{"formula": "Ga₃Ru₂La", "sg": "P6/mmm, No. 191", "case": "neutral V(La), vs. pure elements, 36 atoms/cell", "xc": "r2SCAN", "defect formation enthalpy ΔH_f [eV]": 3.55}
{"formula": "NdRu2Ge2", "sg": "I4/mmm", "xc": "PBEsol", "density of states within about 0.2 eV of the Fermi energy [states/eV per atom]": 0.522}
{"formula": "Nb₂Ti₂C₃N", "sg": "R3̄m, No. 166", "case": "Pb(Ti), 1 of 8 replaced", "xc": "vdW-DF3-opt1", "density of states within about 0.4 eV of the Fermi energy [states/eV per atom]": 0.374}
{"formula": "PdNiCuIn2", "sg": "P3m1", "case": "neutral Cu-on-Pd antisite (next to 3 Cu, 5 In and 3 Ni), 30-atom cell", "xc": "r2SCAN", "density of states within about 0.4 eV of the Fermi energy [states/eV per atom]": 0.467}